When Sc4AsP2Bi (space group P2/m) is calculated with PET-MAD-S 1.6 (machine-learned potential), the E_f is -1.42 eV/atom.
We ran PBEsol on CuInBi (space group P6_3mc) and found that its E_f is 0.11 eV/atom.
When Y4Zr4Pb3Sb (space group I4mm) is calculated with r2SCAN (remark: doubtful), the excess enthalpy over a mechanical mixture of P4/nmm YZrPb and P4/nmm YZrSb is -1.575 meV atom⁻¹.
We ran rVV10 on In2Bi2Se5 (space group P-3m1) and found that its G_VRH is 18.14 GPa, its Young's modulus E in the Hill approximation is 47.68 GPa, its c11 is 73.05 GPa, its c12 is 30.76 GPa, its c13 is 32.06 GPa and its c33 is 53.41 GPa.
We ran r2SCAN on PtRhAl2 (space group Fm-3m) and found that its calculated density is 10.59 g/cm³, its mean nearest-neighbour distance is 2.617 Å, its unit-cell parameter a is 6.043 Å and its Rh-site bond length averaged over the 8 nearest neighbours is 2.617 Å.
We ran MACE-MPA-0 (machine-learned potential) on Mg2SiGeAs4 (space group I-4) and found that its bulk modulus B is 61 GPa.
When CdZn5S5Se (space group P3m1) is calculated with LDA, the E_f is -0.78 eV/atom.
We ran RPA@r²SCAN on BaBeSbH (space group P3m1) and found that its E_f is -0.76 eV/atom.